First-principles data

| Formula | Space group | Case | Functional | Ziman resistivity ρe-ph at T = 77 K (r²SCAN plus SOC correction, if any) [μΩ cm] |
|---|---|---|---|---|
| Hf₂Sc₃N₄ | C2/m | - | the Boltzmann equation for a metal (r2SCAN, scaled by Ziman's formula, with PBEsol's spin-orbit correction) | 4.80 |
| Ta₂Ti₃C₄ | C2/m | - | the Boltzmann equation for a metal (r2SCAN, scaled by Ziman's formula, with PBEsol's spin-orbit correction) | 3.23 |
| PtYGe | Pnma | - | the Boltzmann equation for a metal (r2SCAN, scaled by Ziman's formula, with PBEsol's spin-orbit correction) | 7.14 |
| inverse perovskite TlCa₃N | - | - | the Boltzmann equation for a metal (r2SCAN, scaled by Ziman's formula, with PBEsol's spin-orbit correction) | 9.03 |
| In₆Au₄Rb | P-6m2 | - | the Boltzmann equation for a metal (r2SCAN, scaled by Ziman's formula, with PBEsol's spin-orbit correction) | 4.48 |
| PtLu | Pnma | - | the Boltzmann equation for a metal (r2SCAN, scaled by Ziman's formula, with PBEsol's spin-orbit correction) | 5.35 |
| Zr₄HfC₄ | C2/m | spin-orbit: if heavy | the Boltzmann equation for a metal (r2SCAN, scaled by Ziman's formula, with PBEsol's spin-orbit correction) | 1.61 |
| Sc₃SbTe₂ | R-3m | spin-orbit: if heavy | the Boltzmann equation for a metal (r2SCAN, scaled by Ziman's formula, with PBEsol's spin-orbit correction) | 4.84 |
| NiHf₅Sb₃ | P6₃/mcm | - | the Boltzmann equation for a metal (r2SCAN, scaled by Ziman's formula, with PBEsol's spin-orbit correction) | 9.35 |
| Al₃ZnHf₂ | R-3m | - | the Boltzmann equation for a metal (r2SCAN, scaled by Ziman's formula, with PBEsol's spin-orbit correction) | 2.29 |
| B1 TaC | - | - | the Boltzmann equation for a metal (r2SCAN, scaled by Ziman's formula, with PBEsol's spin-orbit correction) | 3.29 |
| Au₃YCa₂ | Cmcm | spin-orbit: if heavy | the Boltzmann equation for a metal (r2SCAN, scaled by Ziman's formula, with PBEsol's spin-orbit correction) | 5.15 |
| orthorhombic WP | - | - | the Boltzmann equation for a metal (r2SCAN, scaled by Ziman's formula, with PBEsol's spin-orbit correction) | 6.29 |
| Ti2SnC MAX phase | P63/mmc | - | the Boltzmann equation for a metal (r2SCAN, scaled by Ziman's formula, with PBEsol's spin-orbit correction) | 1.43 |
| Pt₂Rh₅ | I4/mmm | - | the Boltzmann equation for a metal (r2SCAN, scaled by Ziman's formula, with PBEsol's spin-orbit correction) | 1.55 |
| PtAcGe₃ | I4mm | - | the Boltzmann equation for a metal (r2SCAN, scaled by Ziman's formula, with PBEsol's spin-orbit correction) | 3.36 |